Relaxed structures from a DFT study of these cases:
- interstitial O in NbSi2 (P6222)
- a neutral Nb vacancy in NbSi2 (P6222)
- O trapped at a vacancy of Nb in NbSi2 (P6222)
- a neutral Si vacancy in NbSi2 (P6222)
- O trapped at a vacancy of Si in NbSi2 (P6222)
- O migration by the interstitial mechanism in NbSi2 (P6222)

They can include metastable forms, forms that only their symmetry keeps from distorting, and reference structures, such as a clean host or a free molecule. Many lattices were held, and may come from another functional. Learned potentials proposed many of the starting structures, and made any amorphous part.

A supercell (54 Nb, 1 O and 108 Si atoms), relaxed in r2SCAN:
163
Lattice="0 0 13.1813 14.4181 0 0 -7.209 12.4864 0" pbc="T T T"
Si 0.952 3.634 0.839
Si 1.12 0.621 1.084
Si 5.937 0.657 1.098
Si 10.741 0.66 1.098
Nb 3.595 2.082 1.096
Nb 8.402 2.082 1.102
Nb 13.177 2.067 1.085
Si 6.073 3.509 1.111
Si 10.853 3.501 1.094
Si -1.308 4.827 1.103
Si 8.347 4.822 1.099
Si 3.619 4.89 1.1
Nb 6.008 6.248 1.101
Nb 10.809 6.244 1.098
Nb 1.201 6.253 1.077
Si -1.144 7.674 1.087
Si 3.673 7.681 1.094
Si 8.476 7.664 1.099
Si -3.668 8.981 1.095
Si 1.139 8.994 1.099
Si 5.951 8.986 1.1
Nb -1.201 10.41 1.098
Nb 3.606 10.413 1.097
Nb 8.402 10.396 1.099
Si -3.547 11.829 1.099
Si 1.261 11.828 1.097
Si 6.062 11.822 1.098
O 1.78 3.08 2.196
Si -0.022 1.281 3.31
Si 4.834 1.28 3.291
Si 9.612 1.314 3.299
Si 7.217 2.847 3.307
Si 12.018 2.843 3.295
Nb 0.006 4.154 3.298
Nb 4.814 4.167 3.318
Nb 9.616 4.165 3.296
Si -2.399 5.47 3.296
Si 7.22 5.484 3.295
Si 2.425 5.579 3.295
Si 0.003 7.014 3.284
Si 4.815 7.022 3.3
Si 9.613 7.006 3.297
Nb -2.398 8.317 3.292
Nb 2.407 8.327 3.293
Nb 7.215 8.329 3.297
Si -4.799 9.632 3.296
Si 0.002 9.639 3.295
Si 4.806 9.646 3.295
Si -2.394 11.15 3.3
Si 2.399 11.172 3.295
Si 7.207 11.16 3.296
Nb -4.799 12.445 3.309
Nb 0.003 12.483 3.296
Nb 4.802 12.474 3.295
Si 2.671 2.642 3.554
Si 3.676 0.638 5.521
Si 13.271 0.647 5.498
Si 8.472 0.66 5.495
Nb 1.198 2.068 5.528
Nb 6.008 2.081 5.5
Nb 10.819 2.082 5.493
Si -1.254 3.498 5.487
Si 8.357 3.502 5.496
Si 1.296 4.802 5.477
Si 6.091 4.821 5.506
Si 10.879 4.819 5.497
Nb -1.183 6.229 5.475
Nb 8.417 6.241 5.495
Nb 3.619 6.252 5.506
Si -3.661 7.663 5.49
Si 1.143 7.671 5.489
Si 5.954 7.671 5.496
Si -1.137 8.977 5.49
Si 3.666 8.989 5.492
Si 8.476 8.981 5.496
Nb -3.598 10.402 5.496
Nb 1.2 10.408 5.494
Nb 6.005 10.403 5.493
Si -6.074 11.826 5.501
Si -1.252 11.823 5.496
Si 3.542 11.829 5.494
Si 3.585 3.565 5.587
Si 1.139 0.652 7.698
Si 5.944 0.655 7.695
Si 10.746 0.658 7.688
Nb 3.614 2.081 7.705
Nb 8.407 2.082 7.691
Nb 13.215 2.079 7.687
Si 1.271 3.511 7.695
Si 6.074 3.504 7.703
Si 10.876 3.505 7.688
Si -1.261 4.817 7.678
Si 3.555 4.845 7.72
Si 8.35 4.819 7.693
Nb -3.605 6.243 7.686
Nb 1.204 6.246 7.677
Nb 6.012 6.247 7.694
Si -1.143 7.659 7.683
Si 3.675 7.681 7.689
Si 8.475 7.665 7.691
Si -3.666 8.978 7.69
Si 1.137 8.982 7.685
Si 5.949 8.987 7.691
Nb -6.006 10.402 7.692
Nb -1.204 10.4 7.687
Nb 3.605 10.408 7.689
Si -3.543 11.818 7.701
Si 1.262 11.83 7.691
Si 6.071 11.827 7.691
Nb 7.209 0 9.889
Nb 12.011 0 9.883
Si -0.005 1.312 9.877
Si 4.802 1.317 9.898
Si 9.608 1.314 9.886
Si 7.204 2.84 9.893
Si 12.006 2.841 9.875
Si 2.405 2.856 9.88
Nb -0.005 4.17 9.871
Nb 4.807 4.165 9.898
Nb 9.609 4.157 9.888
Si -2.405 5.475 9.88
Si 2.418 5.501 9.856
Si 7.21 5.476 9.89
Si -0.003 7.013 9.872
Si 4.814 7.023 9.886
Si 9.614 7.008 9.884
Nb -2.401 8.322 9.884
Nb 2.404 8.331 9.882
Nb 7.211 8.326 9.887
Si -4.803 9.636 9.887
Si -0.002 9.64 9.882
Si 4.809 9.645 9.884
Si -2.403 11.171 9.887
Si 2.401 11.172 9.884
Si 7.207 11.172 9.885
Nb -4.807 12.484 9.888
Nb 1.192 2.072 12.047
Si 1.295 4.887 11.989
Si 3.656 0.663 12.088
Si 8.467 0.661 12.085
Si 13.278 0.652 12.074
Nb 5.986 2.091 12.101
Nb 10.807 2.085 12.08
Si -1.285 3.502 12.055
Si 3.511 3.523 12.099
Si 8.342 3.504 12.085
Si 6.072 4.825 12.087
Si 10.865 4.827 12.079
Nb -1.202 6.244 12.075
Nb 8.413 6.243 12.082
Nb 3.604 6.26 12.069
Si -3.664 7.667 12.081
Si 1.129 7.686 12.07
Si 5.952 7.67 12.083
Si -1.146 8.989 12.08
Si 3.666 8.992 12.08
Si 8.473 8.982 12.082
Nb -3.606 10.41 12.082
Nb 1.196 10.41 12.08
Nb 6.007 10.402 12.083
Si -6.075 11.816 12.078
Si -1.266 11.831 12.078
Si 3.54 11.831 12.08

A supercell (53 Nb, 1 O and 108 Si atoms), relaxed in r2SCAN:
162
Lattice="0 0 13.1813 14.4181 0 0 -7.209 12.4864 0" pbc="T T T"
Si 1.31 0.643 1.038
Nb 8.409 10.346 1.013
Si 5.932 0.66 1.094
Si 10.746 0.656 1.099
Nb 3.601 2.094 1.076
Nb 8.408 2.076 1.095
Si 1.277 3.497 1.111
Si 6.061 3.499 1.099
Si 10.899 3.486 1.105
Si -1.252 4.81 1.103
Si 3.546 4.823 1.102
Si 8.35 4.81 1.095
Nb 6.004 6.239 1.098
Nb 10.823 6.222 1.096
Nb 1.202 6.25 1.103
Si 8.479 7.644 1.092
Si -1.142 7.661 1.097
Si 3.662 7.665 1.101
Si -3.665 8.975 1.086
Si 1.122 8.992 1.106
Si 5.944 8.972 1.082
Nb -1.234 10.407 1.11
Nb 3.601 10.409 1.1
Si 1.253 11.828 1.098
Si 6.095 11.835 1.103
Nb -1.138 2.047 1.151
Si -3.713 11.834 1.179
Si 7.084 11.019 3.197
Nb 7.177 -0.001 3.297
Nb 12.002 0.006 3.292
Si 4.728 1.273 3.282
Si 9.603 1.314 3.295
Si 2.398 2.833 3.311
Si 7.186 2.83 3.287
Si 12.025 2.842 3.304
Nb 0.009 4.188 3.302
Nb 4.805 4.164 3.302
Nb 9.613 4.154 3.294
Si -2.402 5.471 3.299
Si 2.408 5.466 3.3
Si 7.207 5.469 3.292
Si -0.005 7.008 3.299
Si 4.806 7.007 3.294
Si 9.615 7.013 3.289
Nb -2.402 8.314 3.288
Nb 2.397 8.325 3.295
Nb 7.221 8.315 3.286
Si -4.775 9.613 3.271
Si 4.775 9.62 3.304
Si -0.024 9.656 3.304
Si -2.484 11.213 3.306
Si 2.394 11.174 3.3
Si 0.063 1.294 3.375
O -6.141 12.265 3.54
Si 3.509 0.654 5.436
Si -5.885 11.939 5.364
Si 13.306 0.644 5.49
Si 8.46 0.658 5.494
Nb 5.972 2.078 5.477
Nb 10.812 2.077 5.491
Si -1.255 3.506 5.498
Si 3.536 3.506 5.491
Si 8.334 3.494 5.485
Si 6.062 4.824 5.489
Si 10.869 4.817 5.49
Si 1.265 4.851 5.495
Nb -1.208 6.248 5.493
Nb 8.408 6.234 5.489
Nb 3.613 6.259 5.494
Si -3.669 7.664 5.487
Si 1.138 7.674 5.495
Si 5.958 7.672 5.487
Si -1.152 8.99 5.489
Si 3.668 8.991 5.496
Si 8.475 9.007 5.476
Nb -3.611 10.397 5.512
Nb 1.196 10.41 5.496
Nb 6.024 10.408 5.481
Si -1.277 11.822 5.495
Si 3.545 11.828 5.494
Nb 1.193 2.16 5.581
Si 1.137 0.65 7.697
Si 5.928 0.662 7.685
Si 10.749 0.658 7.689
Nb -1.202 2.084 7.69
Nb 3.607 2.09 7.694
Nb 8.403 2.081 7.687
Si 1.27 3.533 7.715
Si 6.064 3.499 7.683
Si 10.876 3.502 7.687
Si -1.264 4.824 7.695
Si 3.546 4.831 7.688
Si 8.347 4.818 7.686
Nb 6.007 6.244 7.685
Nb 10.814 6.239 7.686
Nb 1.203 6.26 7.698
Si -1.142 7.669 7.691
Si 3.67 7.673 7.692
Si 8.473 7.67 7.674
Si -3.673 8.986 7.691
Si 1.134 8.99 7.691
Si 5.944 8.991 7.683
Nb -6.012 10.416 7.682
Nb -1.207 10.408 7.692
Nb 3.605 10.411 7.692
Si -3.548 11.849 7.676
Si 1.261 11.832 7.69
Si 6.085 11.828 7.68
Nb 2.407 0.005 9.888
Nb 7.205 0.001 9.887
Nb 12.015 0.003 9.886
Si 0.005 1.315 9.874
Si 4.798 1.315 9.891
Si 9.613 1.317 9.886
Si 2.408 2.848 9.884
Si 7.205 2.845 9.881
Si 12.017 2.844 9.891
Nb -0.003 4.169 9.896
Nb 4.808 4.165 9.887
Nb 9.612 4.159 9.887
Si -2.403 5.476 9.887
Si 2.405 5.481 9.89
Si 7.208 5.475 9.881
Si -0.005 7.015 9.891
Si 4.806 7.012 9.884
Si 9.611 7.011 9.878
Nb -2.405 8.326 9.884
Nb 2.403 8.329 9.888
Nb 7.211 8.325 9.874
Si -0.007 9.644 9.891
Si 4.807 9.646 9.886
Si -4.807 9.651 9.877
Si -2.415 11.175 9.879
Si 2.399 11.173 9.888
Si 7.21 11.17 9.879
Si 3.67 0.64 12.093
Si 8.47 0.657 12.081
Si 13.293 0.667 12.086
Nb 1.201 2.09 12.061
Nb 6.004 2.08 12.078
Nb 10.822 2.073 12.088
Si -1.247 3.482 12.101
Si 3.541 3.504 12.076
Si 8.349 3.494 12.082
Si 1.264 4.828 12.09
Si 6.069 4.82 12.081
Si 10.879 4.809 12.081
Nb -1.2 6.236 12.086
Nb 3.607 6.249 12.085
Nb 8.414 6.228 12.073
Si -3.661 7.652 12.079
Si 1.14 7.669 12.086
Si 5.953 7.661 12.074
Si -1.15 8.987 12.087
Si 3.667 8.986 12.085
Si 8.482 8.963 12.061
Nb -3.603 10.403 12.075
Nb 1.194 10.406 12.086
Nb 6.012 10.408 12.082
Si -6.071 11.832 12.058
Si -1.279 11.824 12.086
Si 3.544 11.827 12.085

A supercell (53 Nb, 1 O and 108 Si atoms), relaxed in r2SCAN:
162
Lattice="0 0 13.1813 14.4181 0 0 -7.209 12.4864 0" pbc="T T T"
Si 5.953 0.659 1.083
Si 10.751 0.655 1.087
Nb -1.182 2.078 1.101
Nb 3.602 2.092 1.084
Nb 8.414 2.081 1.09
Si 1.258 3.502 1.093
Si 6.06 3.499 1.095
Si 10.886 3.499 1.098
Si -1.261 4.821 1.094
Si 3.541 4.824 1.1
Si 8.351 4.817 1.095
Nb 1.198 6.248 1.095
Nb 6.007 6.242 1.099
Nb 10.816 6.235 1.095
Si -1.143 7.662 1.094
Si 3.663 7.666 1.095
Si 8.473 7.658 1.1
Si -3.662 8.981 1.093
Si 1.128 8.984 1.097
Si 5.954 8.984 1.095
Nb -1.222 10.405 1.101
Nb 3.6 10.402 1.09
Nb 8.412 10.391 1.085
Si 1.263 11.828 1.087
Si 6.061 11.824 1.083
Si 1.281 0.634 1.183
Si -3.685 11.849 1.184
Si 4.796 1.272 3.243
Si 7.217 11.211 3.242
Nb 12.015 -0.001 3.285
Si 0.021 1.279 3.289
Si 9.612 1.314 3.288
Si 7.194 2.836 3.278
Si 12.024 2.835 3.294
Si 2.393 2.895 3.275
Nb -0.006 4.168 3.291
Nb 4.808 4.182 3.295
Nb 9.61 4.156 3.293
Si -2.404 5.472 3.292
Si 2.4 5.47 3.29
Si 7.206 5.477 3.294
Si 0 7.011 3.291
Si 4.807 7.006 3.294
Si 9.614 7.013 3.29
Nb -2.398 8.315 3.291
Nb 2.404 8.327 3.293
Nb 7.206 8.301 3.295
Si -4.797 9.587 3.275
Si -0.01 9.648 3.294
Si 4.82 9.647 3.278
Si -2.425 11.204 3.289
Si 2.402 11.17 3.288
Nb -0.001 12.484 3.285
O -4.806 12.481 4.807
Si 8.474 0.654 5.488
Si 13.23 0.687 5.483
Nb 1.177 2.085 5.503
Nb 5.987 2.071 5.465
Nb 10.801 2.084 5.49
Si -1.268 3.504 5.489
Si 3.536 3.478 5.473
Si 8.339 3.5 5.487
Si 1.251 4.825 5.489
Si 6.061 4.824 5.488
Si 10.867 4.822 5.49
Nb -1.202 6.241 5.483
Nb 3.602 6.241 5.488
Nb 8.412 6.242 5.488
Si -3.655 7.658 5.489
Si 1.147 7.661 5.49
Si 5.953 7.66 5.488
Si -1.136 8.979 5.489
Si 3.674 8.983 5.487
Si 8.479 9.005 5.473
Nb -3.58 10.397 5.504
Nb 1.213 10.399 5.49
Nb 6.027 10.412 5.465
Si -1.218 11.797 5.483
Si 3.54 11.829 5.488
Si 3.818 0.599 5.59
Si -6.224 11.884 5.591
Si 1.15 0.682 7.72
Si 5.95 0.658 7.696
Si 10.748 0.659 7.687
Nb 3.6 2.076 7.693
Nb 8.402 2.078 7.684
Nb 13.212 2.084 7.689
Si 1.263 3.507 7.686
Si 6.061 3.495 7.679
Si 10.874 3.506 7.685
Si -1.267 4.821 7.685
Si 3.544 4.815 7.684
Si 8.343 4.816 7.684
Nb 1.206 6.241 7.686
Nb 6.007 6.242 7.684
Nb 10.808 6.242 7.686
Si -1.138 7.662 7.685
Si 3.671 7.667 7.684
Si 8.47 7.668 7.684
Si -3.668 8.976 7.686
Si 1.14 8.977 7.685
Si 5.953 8.988 7.679
Nb -6.005 10.407 7.693
Nb -1.198 10.399 7.689
Nb 3.612 10.406 7.684
Si -3.554 11.801 7.72
Si 1.266 11.824 7.687
Si 6.063 11.825 7.696
Nb 12.013 0.002 9.888
Si -0.004 1.32 9.893
Si 4.796 1.308 9.898
Si 9.609 1.317 9.882
Si 2.399 2.843 9.898
Si 7.206 2.847 9.88
Si 12.014 2.849 9.885
Nb -0.001 4.162 9.883
Nb 4.805 4.159 9.886
Nb 9.611 4.161 9.881
Si -2.404 5.477 9.883
Si 2.404 5.473 9.884
Si 7.206 5.475 9.882
Si 0 7.006 9.883
Si 4.808 7.008 9.882
Si 9.61 7.01 9.884
Nb -2.404 8.322 9.883
Nb 2.403 8.322 9.881
Nb 7.209 8.324 9.886
Si -4.803 9.639 9.898
Si 0 9.634 9.885
Si 4.808 9.636 9.88
Si -2.401 11.163 9.893
Si 2.405 11.166 9.882
Si 7.218 11.176 9.898
Nb -4.807 12.485 9.897
Nb 0.001 12.481 9.888
Si 3.665 0.64 12.103
Si 8.473 0.658 12.078
Si 13.291 0.657 12.085
Nb 1.196 2.077 12.09
Nb 6.007 2.082 12.076
Nb 10.819 2.078 12.08
Si -1.259 3.498 12.082
Si 3.541 3.499 12.081
Si 8.347 3.503 12.079
Si 1.262 4.821 12.081
Si 6.067 4.822 12.08
Si 10.874 4.817 12.078
Nb -1.202 6.241 12.078
Nb 3.606 6.242 12.078
Nb 8.408 6.241 12.078
Si -3.667 7.662 12.081
Si 1.14 7.666 12.078
Si 5.947 7.661 12.08
Si -1.145 8.985 12.082
Si 3.667 8.98 12.079
Si 8.473 8.984 12.081
Nb -3.6 10.407 12.091
Nb 1.195 10.405 12.08
Nb 6.008 10.401 12.076
Si -6.069 11.843 12.103
Si -1.276 11.826 12.085
Si 3.541 11.825 12.078

A supercell (54 Nb, 1 O and 107 Si atoms), relaxed in r2SCAN:
162
Lattice="0 0 13.1813 14.4181 0 0 -7.209 12.4864 0" pbc="T T T"
O 1.178 1.957 0.849
Si 5.9 0.654 1.101
Si 10.775 0.657 1.099
Nb -1.14 2.07 1.117
Nb 3.534 2.065 1.117
Nb 8.412 2.079 1.105
Si 6.073 3.507 1.103
Si 10.912 3.5 1.102
Si -1.228 4.804 1.095
Si 3.564 4.814 1.096
Si 8.354 4.814 1.099
Nb -3.596 6.237 1.099
Nb 6.012 6.242 1.097
Nb 1.207 6.267 1.089
Si -1.142 7.67 1.098
Si 3.671 7.677 1.099
Si 8.48 7.674 1.091
Si -3.666 8.99 1.098
Si 1.133 8.992 1.098
Si 5.957 8.992 1.097
Nb -1.218 10.409 1.095
Nb 3.617 10.413 1.095
Nb 8.417 10.374 1.09
Si -3.677 11.844 1.084
Si 1.263 11.83 1.095
Si 6.127 11.839 1.088
Si 1.348 3.611 1.236
Si 7.229 11.209 3.243
Nb 7.203 0.005 3.288
Si 4.8 1.308 3.292
Si 9.617 1.313 3.294
Si 7.205 2.845 3.293
Si 12.029 2.834 3.295
Nb -0.002 4.173 3.331
Nb 4.812 4.171 3.303
Nb 9.621 4.154 3.291
Si -2.399 5.477 3.298
Si 2.401 5.498 3.3
Si 7.212 5.48 3.296
Si -0.003 7.014 3.299
Si 4.809 7.008 3.294
Si 9.61 7.004 3.291
Nb -2.405 8.318 3.294
Nb 2.398 8.322 3.295
Nb 7.207 8.32 3.295
Si -4.811 9.631 3.296
Si -0.01 9.643 3.292
Si 4.809 9.639 3.288
Si -2.426 11.185 3.273
Si 2.398 11.17 3.294
Nb -4.805 12.48 3.348
Nb 4.795 12.468 3.3
Si -0.019 1.288 3.362
Si 2.426 2.821 3.366
Si 3.658 0.659 5.497
Si 8.464 0.659 5.489
Si 13.264 0.662 5.49
Nb 1.193 2.088 5.532
Nb 6.007 2.082 5.491
Nb 10.808 2.079 5.494
Si -1.267 3.502 5.506
Si 3.551 3.514 5.505
Si 8.352 3.5 5.491
Si 1.27 4.827 5.507
Si 6.072 4.821 5.496
Si 10.872 4.82 5.492
Nb -1.205 6.245 5.497
Nb 3.608 6.246 5.493
Nb 8.415 6.24 5.492
Si -3.67 7.664 5.49
Si 1.137 7.673 5.492
Si 5.95 7.665 5.493
Si -1.148 8.986 5.491
Si 3.664 8.987 5.487
Si 8.466 8.983 5.488
Nb -3.612 10.415 5.482
Nb 1.192 10.408 5.49
Nb 6.006 10.407 5.478
Si -6.077 11.829 5.502
Si -1.269 11.824 5.485
Si 3.536 11.824 5.492
Si 1.128 0.639 7.686
Si 5.945 0.658 7.687
Si 10.75 0.654 7.691
Nb 3.608 2.082 7.683
Nb 8.409 2.08 7.69
Nb 13.206 2.078 7.682
Si 1.263 3.518 7.691
Si 6.07 3.504 7.691
Si 10.875 3.502 7.692
Si -1.262 4.819 7.689
Si 3.546 4.829 7.694
Si 8.349 4.817 7.69
Nb -3.601 6.243 7.689
Nb 6.009 6.244 7.69
Nb 1.203 6.252 7.687
Si -1.141 7.668 7.689
Si 3.667 7.669 7.687
Si 8.474 7.664 7.686
Si -3.669 8.986 7.689
Si 1.135 8.986 7.687
Si 5.945 8.986 7.681
Nb -1.204 10.406 7.689
Nb 3.601 10.406 7.687
Nb 8.405 10.396 7.687
Si -3.545 11.828 7.685
Si 1.259 11.83 7.688
Si 6.063 11.815 7.691
Si -0.014 1.297 9.849
Nb 2.397 0.011 9.874
Nb 7.204 0 9.888
Si 4.802 1.314 9.887
Si 9.614 1.312 9.889
Si 7.206 2.847 9.889
Si 12.016 2.839 9.89
Si 2.411 2.856 9.853
Nb 0.005 4.147 9.881
Nb 4.806 4.167 9.887
Nb 9.614 4.16 9.889
Si -2.4 5.473 9.889
Si 2.398 5.478 9.886
Si 7.212 5.476 9.886
Si -0.004 7.004 9.886
Si 4.802 7.001 9.887
Si 9.611 7.005 9.887
Nb -2.406 8.321 9.885
Nb 2.399 8.318 9.883
Nb 7.205 8.317 9.882
Si -4.811 9.641 9.883
Si -0.002 9.637 9.883
Si 4.8 9.635 9.878
Si -2.407 11.174 9.882
Si 2.397 11.168 9.886
Si 7.227 11.161 9.912
Nb 4.802 12.473 9.888
Nb 1.192 2.067 11.965
Si 3.66 0.633 12.073
Si 13.296 0.62 12.094
Si 8.462 0.664 12.085
Nb 6.007 2.078 12.09
Nb 10.814 2.079 12.091
Si -1.25 3.497 12.077
Si 3.54 3.5 12.077
Si 8.357 3.493 12.085
Si 1.263 4.792 12.098
Si 6.071 4.815 12.084
Si 10.877 4.817 12.085
Nb -1.199 6.242 12.09
Nb 3.598 6.24 12.087
Nb 8.412 6.236 12.084
Si -3.667 7.661 12.084
Si 1.137 7.671 12.073
Si 5.947 7.661 12.084
Si -1.146 8.981 12.081
Si 3.662 8.98 12.078
Si 8.472 8.988 12.07
Nb -3.594 10.388 12.071
Nb 1.191 10.409 12.081
Nb 5.985 10.383 12.069
Si -6.081 11.842 12.124
Si -1.271 11.826 12.084
Si 3.538 11.829 12.082

A supercell (54 Nb, 1 O and 107 Si atoms), relaxed in r2SCAN:
162
Lattice="0 0 13.1813 14.4181 0 0 -7.209 12.4864 0" pbc="T T T"
O 1.164 0.116 0.201
Si 5.957 0.651 1.1
Si 10.74 0.66 1.096
Nb 3.684 2.116 1.104
Nb 8.413 2.084 1.099
Nb 13.189 2.1 1.113
Si 1.264 3.402 1.145
Si 6.082 3.512 1.098
Si 10.899 3.502 1.111
Si -1.248 4.813 1.105
Si 3.537 4.817 1.101
Si 8.357 4.828 1.1
Nb 1.205 6.231 1.099
Nb 6.011 6.25 1.096
Nb -3.607 6.252 1.1
Si -1.136 7.666 1.099
Si 3.665 7.662 1.101
Si 8.479 7.692 1.091
Si -3.665 9 1.096
Si 1.141 8.976 1.097
Si 5.942 8.984 1.091
Nb -1.197 10.41 1.095
Nb 3.602 10.405 1.093
Nb -5.994 10.463 1.102
Si 1.262 11.826 1.095
Si 5.97 11.786 1.091
Si -3.556 11.87 1.102
Nb 12.004 0.018 3.294
Si 0.04 1.335 3.274
Si 4.822 1.31 3.304
Si 9.609 1.322 3.301
Si 2.39 2.788 3.283
Si 7.215 2.848 3.301
Si 12.022 2.847 3.317
Nb 0 4.168 3.311
Nb 4.81 4.159 3.292
Nb 9.614 4.17 3.296
Si -2.401 5.487 3.298
Si 2.403 5.47 3.299
Si 7.212 5.485 3.293
Si 0.001 7.006 3.298
Si 4.808 7.006 3.293
Si 9.609 7.014 3.296
Nb -2.405 8.322 3.294
Nb 2.402 8.314 3.298
Nb 7.21 8.346 3.281
Si 0.001 9.638 3.295
Si 4.805 9.637 3.286
Si -4.805 9.651 3.282
Si -2.395 11.177 3.288
Si 2.409 11.176 3.297
Si 7.217 11.222 3.262
Nb -4.794 12.476 3.326
Nb 0.014 12.483 3.299
Si 3.659 0.669 5.49
Si 8.472 0.661 5.497
Si 13.29 0.689 5.463
Nb 1.204 2.09 5.513
Nb 6.014 2.083 5.497
Nb 10.812 2.084 5.5
Si -1.261 3.506 5.506
Si 3.541 3.502 5.487
Si 8.353 3.508 5.494
Si 1.267 4.819 5.503
Si 6.068 4.822 5.493
Si 10.874 4.823 5.495
Nb -1.202 6.245 5.499
Nb 3.607 6.247 5.494
Nb 8.413 6.246 5.49
Si -3.666 7.669 5.489
Si 1.144 7.665 5.495
Si 5.954 7.668 5.486
Si -1.14 8.983 5.491
Si 3.668 8.985 5.488
Si 8.472 8.991 5.479
Nb -3.605 10.418 5.479
Nb 1.203 10.407 5.492
Nb 6.009 10.413 5.473
Si -6.069 11.842 5.49
Si -1.258 11.828 5.492
Si 3.546 11.83 5.493
Si 1.13 0.655 7.691
Si 5.945 0.658 7.69
Si 10.749 0.66 7.689
Nb -1.201 2.081 7.698
Nb 3.603 2.079 7.696
Nb 8.41 2.084 7.691
Si 1.263 3.501 7.707
Si 6.07 3.508 7.692
Si 10.879 3.509 7.695
Si -1.257 4.82 7.698
Si 3.541 4.816 7.694
Si 8.347 4.825 7.69
Nb -3.6 6.247 7.691
Nb 1.202 6.241 7.695
Nb 6.009 6.247 7.687
Si -1.136 7.667 7.69
Si 3.669 7.667 7.688
Si 8.474 7.672 7.684
Si -3.661 8.988 7.681
Si 1.142 8.982 7.689
Si 5.949 8.986 7.676
Nb -1.197 10.404 7.688
Nb 3.604 10.407 7.683
Nb 8.408 10.402 7.671
Si -3.539 11.828 7.68
Si 1.263 11.83 7.687
Si 6.054 11.839 7.659
Si 7.171 11.165 9.825
Nb 7.214 0.001 9.886
Si 0.001 1.288 9.917
Si 4.813 1.315 9.891
Si 9.61 1.318 9.886
Si 2.392 2.817 9.914
Si 12.014 2.847 9.893
Si 7.211 2.852 9.889
Nb -0.002 4.14 9.905
Nb 4.801 4.158 9.892
Nb 9.611 4.169 9.887
Si -2.403 5.475 9.892
Si 2.394 5.468 9.896
Si 7.207 5.482 9.887
Si -0.001 7.002 9.892
Si 4.803 7 9.884
Si 9.61 7.01 9.885
Nb -2.404 8.324 9.884
Nb 2.401 8.319 9.887
Nb 7.209 8.333 9.884
Si -4.799 9.637 9.871
Si 0.001 9.635 9.884
Si 4.798 9.629 9.873
Si -2.399 11.175 9.882
Si 2.399 11.168 9.883
Nb -4.8 12.482 9.874
Nb 4.798 12.481 9.881
Si -6.054 11.696 11.96
Si 3.683 0.665 12.084
Si 8.467 0.66 12.086
Si 13.192 0.679 12.1
Nb 1.202 2.013 12.141
Nb 6.019 2.084 12.088
Nb 10.811 2.078 12.085
Si -1.264 3.502 12.097
Si 3.54 3.499 12.09
Si 8.355 3.511 12.086
Si 1.262 4.77 12.11
Si 6.07 4.825 12.081
Si 10.875 4.82 12.088
Nb -1.2 6.237 12.087
Nb 3.598 6.239 12.085
Nb 8.413 6.251 12.086
Si -3.656 7.663 12.084
Si 1.142 7.655 12.086
Si 5.945 7.662 12.078
Si -1.137 8.977 12.082
Si 3.658 8.974 12.083
Si 8.482 8.998 12.086
Nb -3.577 10.396 12.073
Nb 1.196 10.401 12.08
Nb 6.006 10.398 12.066
Si -1.253 11.828 12.082
Si 3.532 11.827 12.079
